Computed values

- pristine Co(0001), surface Co atom (bonded to 9 Co, and to I of the adsorbate; level with the adsorbate-free surface's top heavy atom; one of 3 alike) beside reacted HI (split into I (on Co) and H (on Co)), adsorbate coverage of 1.19 per nm²: PBEsol ΔSCF on r²SCAN+rVV10 geometries (remark: its lab check passed, but had no case like this; other products may be lower; about the mean of a spin-split line) XPS chemical shift of Co 2p3/2 from the substrate component -0.20 eV